Compound & System & Functional & Remark & Result \\
\hline
an extra Rh atom in organosilicate glass (SiCOH) with CH2 as a quarter of its bridges & charge 0, mean over cells' lowest sites & PBEsol on r2SCAN geometries & not checked against measurements; the glass is a bond-switching model & E_sol (ref. bulk Rh) 3.76 eV; formation energy with μ_Rh set to the energy of an isolated Rh atom -2.91 eV \\
sinoite (Si₂N₂O) & migration of the Ag interstitial, path: the lowest for long-range travel along one line, charge +1 & r2SCAN meta-GGA & not checked against measurements & diffusion barrier at -1.5% volume change under isotropic (hydrostatic) strain 0.737 eV; diffusion barrier at +1.5% volume change under isotropic (hydrostatic) strain 0.599 eV; activation energy for migration under -2% biaxial strain in the (001) plane 0.859 eV; activation energy for migration under +2% biaxial strain in the (001) plane 0.518 eV; migration barrier E_m, uniaxially stressed along [100] to -1% strain 0.661 eV; migration barrier E_m, uniaxially stressed along [100] to +1% strain 0.674 eV \\
near-surface N diffusion into the Al-terminated Al₃Ti(110) slab & 1.4 N nm⁻², initial state: lowest-energy site ≤ 2.15 Å deep, final state: lowest-energy site 2.15–5 Å deep & rev-vdW-DF2 + harmonic transition-state theory & not checked against measurements & log₁₀ k (T = 200 °C, k in s⁻¹) -3.9; log₁₀ k (T = 300 °C, k in s⁻¹) -1.0; log₁₀ k (T = 400 °C, k in s⁻¹) 1.1 \\
calcium-doped zinc blende Zn₀.₆₇Mg₀.₃₃O, 16.7 at.% on the cation sublattice & unstressed, disorder represented by a single Zn₂₄Mg₁₆Ca₈O₄₈ quasirandom cell & DFT (PBEsol) & not checked against measurements & E − E_wz 39.6 meV per formula unit \\